α-cristobalite SiO2(101) with a single-silanol density of 4.9 nm⁻², reaction O-Zr(NEtMe)3* + N2H4 → O-Zr(NEtMe)2(NHNH2)* + HNEtMe (co-reactant's ligand exchange; following O-H* + Zr(NEtMe)4 → O-Zr(NEtMe)3* + HNEtMe; the grafted Zr is bonded to one O and one OH of the surface), in-plane supercell area of 1.63 nm² by HSE06-D3(BJ)//r2SCAN+rVV10 (remark: not checked against measurements; includes a rearrangement after desorption; other bonds change too) -> desorption energy E_des of the gaseous product -0.12 eV